Within PET-MAD-S 1.6 (machine-learned potential), orthorhombic NiGe (Pnma) (+6.75% shear strain between [010] and [001]) is found to have an energy difference ΔE with respect to the unstrained lattice of 12.21 meV atom⁻¹ and a shear stress component of 4.327 GPa.